Q: What does HSE06 give for silver gallium ditelluride (010) (P21/c) (t_film = 8.2 Å)?
A: The calculated band gap is 2.01 eV.
Experiment gives bulk AgGaTe2 (chalcopyrite, I-42d) a band gap of 1.32 eV (direct).

Q: What does HSE06 give for VW (Cmmm)?
A: The calculated band gap is 0.00 eV.

Task: estimate the HISS result for the (110) surface of Ti2MoAu (Fm-3m) (6.7 Å film).
Answer: calculated band gap 0.00 eV

Q: What does HSE06 give for the (101) surface of Nb4WSi3 (I4/mcm) (9.0 Å film)?
A: The calculated band gap is 0.00 eV.

Task: estimate the r²SCAN result for a film with its surfaces parallel to the (100) planes of RuIr2Co (approximately 8 Å in thickness, {110}-oriented with respect to the parent tetragonal axes).
Answer: calculated band gap 0.00 eV

Q: What does SG4 give for Ba2ZnHg3Al2Ge2 (C2)?
A: The calculated band gap is 0.00 eV.

Q: What does HSE06 give for a film with its surfaces parallel to the (001) planes of RhNbO4 (film thickness ~13 Å, plane indexed on the ordered lattice)?
A: The calculated band gap is 1.81 eV.

Task: estimate the PBEsol result for Ag3Pd3InSb (Imm2).
Answer: calculated band gap 0.00 eV

Task: estimate the PBEsol result for InSbTe2 (11-20) (R3m) (t_film = 10.7 Å) (remark: doubtful: the gap is so narrow that the bands may be crossed or inverted).
Answer: calculated band gap 0.08 eV

Task: estimate the HISS result for the (110) surface of TaMn2Si (Fm-3m) (4.1 Å film).
Answer: calculated band gap 0.00 eV

Q: What does HISS give for the (100) surface of CoPt4Ni4 (I4/mmm) (7.9 Å film)?
A: The calculated band gap is 0.00 eV.

Q: What does HSEsol give for Mg8PdAu2 (001) (Immm) (t_film = 18.7 Å)?
A: The calculated band gap is 0.00 eV.

Q: What does AM05 give for YBiSe (100) (P4/nmm) (t_film = 6.3 Å)?
A: The calculated band gap is 0.00 eV.

Q: What does HSE06 give for cadmium monosulfide (Cm)?
A: The calculated band gap is 2.22 eV.
Measurements on CdS (P63mc) find a band gap of 2.4 eV (bulk).

Q: What does HSE06 give for Ir6NiGa5 (001) (Immm) (t_film = 19.1 Å)?
A: The calculated band gap is 0.00 eV.

Task: estimate the r²SCAN result for TaNb5 (F-43m).
Answer: calculated band gap 0.00 eV